Simulation summary

Formula	Case	Functional	Remark	Lower limit of log10 of the uptake-rate ratio Cu(111)/SiO2 at 150 °C	Lower limit of log10 of the uptake-rate ratio Cu(111)/SiO2 at 250 °C	Upper estimate of log10 of the uptake rate on Cu(111) relative to SiO2 at 150 °C	Upper estimate of log10 of the uptake rate on Cu(111) relative to SiO2 at 250 °C
Cu(111) (clean) vs. a-SiO2 (4.1 OH nm⁻²)	initial uptake of pentakis(dimethylamido)tantalum after the inhibitor butanethiol (100 Pa; a layer with a one-molecule gap in each cell wherever it stays), precursor at 10 Pa	transition-state theory on r²SCAN+rVV10 (no better than guessing on published processes)	this method missed its lab check on sticking probabilities; first steps on ideal surfaces, not a film's selectivity; one patch of a glass that a learned potential made; the limits are for a further step that takes 1 s or no time; the slab has a lower form; this approach missed its lab check on selectivity; uptake on Cu(111) is rough	-41.9	-35.0	-35.8	-30.0